Simulation summary

* amorphous Al2O3 with a surface OH density of 7.2 nm⁻², O atom (in a molecule with no bond to the surface; bonded to H and C; donating an H bond to O) of intact adsorbed CF3COOH, 0.90 nm⁻² coverage: r2SCAN ΔSCF on r2SCAN+rVV10 geometries (remark: its lab check passed, but had no case like this; one small patch, and a learned potential made the glass; the surface is metastable, as it has a lower form; at best metastable, as a reacted form is lower) core-level O 1s binding energy (from the vacuum level of the adsorbate-free surface, calibrated to one measured line) 538.53 eV, core-level O 1s binding-energy shift (relative to the substrate's own line) 2.50 eV, initial-state part of the O 1s shift (relative to the substrate's own line) 1.82 eV, final-state (screening) part of the O 1s shift (relative to the substrate's own line) 0.68 eV
* α-cristobalite SiO2(101) with 4.9 single silanols per nm², O atom (in C9H21HfO3; bonded to C and Hf; accepting an H bond from O; one of 3 alike) of the adsorbed product of the step O-H* + Hf(OiPr)4 → O-Hf(OiPr)3* + iPrOH, coverage 0.61 per nm²: r2SCAN ΔSCF on r2SCAN+rVV10 geometries (remark: its lab check passed, but had no case like this; the product may have lower forms) core-level O 1s binding energy (from the vacuum level of the adsorbate-free surface, calibrated to one measured line) 536.65 eV, core-level O 1s binding-energy shift (relative to the substrate's own line) -1.32 eV, initial-state part of the O 1s shift (relative to the substrate's own line) -0.60 eV, final-state (screening) part of the O 1s shift (relative to the substrate's own line) -0.72 eV
* hydroxylated monoclinic HfO2(-111) surface (2.3 terminal OH/nm², 2.3 bridging OH/nm²), O atom (in CH3O3S; bonded to S, and to Hf of the surface; one of 2 alike) of reacted MeSO3H (split into CH3O3S (on Hf) and H (on O)), 0.76 nm⁻² coverage: PBEsol ΔSCF on r2SCAN+rVV10 geometries (remark: its lab check passed, but had no case like this; other products may be lower) core-level O 1s binding energy (from the vacuum level of the adsorbate-free surface, calibrated to one measured line) 537.03 eV, core-level O 1s binding-energy shift (relative to the substrate's own line) 1.68 eV
* Ir(111) slab with a p(2×2) array of O adatoms in threefold fcc positions (¼ monolayer), surface O atom (bonded to 2 Ir, and to B of the adsorbate; 0.3 Å above the adsorbate-free surface's top heavy atom) beside intact adsorbed BF3, 0.98 nm⁻² coverage: r2SCAN ΔSCF on r2SCAN+rVV10 geometries (remark: its lab check passed, but had no case like this; a bond of the surface opens) core-level O 1s binding energy (from the Fermi level, calibrated to one measured line) 529.89 eV
* Mo(110), with half a layer of O in threefold hollows (2×1), O atom (in O4Ru; bonded to Ru) of reacted RuO4 (split into O3Ru (on Mo) and O (on Mo)), coverage 0.89 per nm²: RPBE ΔSCF on r2SCAN+rVV10 geometries (remark: its lab check passed, but had no case like this; other products may be lower) core-level O 1s binding energy (from the Fermi level, calibrated to one measured line) 529.51 eV
* O(2×2)/Ru(0001) surface with hcp-site O at 1/4 ML coverage, surface O atom (bonded to 3 Ru, and to Al of the adsorbate; 0.1 Å above the adsorbate-free surface's top heavy atom) beside intact adsorbed AlMe2Cl, 0.99 nm⁻² coverage: RPBE ΔSCF on r2SCAN+rVV10 geometries (remark: its lab check passed, but had no case like this) core-level O 1s binding energy (from the Fermi level, calibrated to one measured line) 530.69 eV
* amorphous InGaZnO4 with a surface OH density of 6.9 nm⁻², O atom (in CH3O; bonded to C, and to Ga of the surface; accepting an H bond from O) of reacted MeOH (split into CH3O (on Ga) and H (on O)), 0.86 nm⁻² coverage: r2SCAN ΔSCF on r2SCAN+rVV10 geometries (remark: its lab check passed, but had no case like this; one small patch, and a learned potential made the glass; the surface is metastable, as it has a lower form; other products may be lower) core-level O 1s binding energy (from the vacuum level of the adsorbate-free surface, calibrated to one measured line) 535.98 eV, core-level O 1s binding-energy shift (relative to the substrate's own line) 1.43 eV, initial-state part of the O 1s shift (relative to the substrate's own line) 0.01 eV, final-state (screening) part of the O 1s shift (relative to the substrate's own line) 1.42 eV
* bare Rh(111) slab, O atom (bonded to C and Al, and to Rh of the surface) of intact adsorbed AlMe2(OiPr), 1.01 nm⁻² coverage: RPBE ΔSCF on r2SCAN+rVV10 geometries (remark: its lab check passed, but had no case like this; partly dissociated, with a bond stretched by over 18%; at best metastable, as a reacted form is lower) core-level O 1s binding energy (from the Fermi level, calibrated to one measured line) 530.99 eV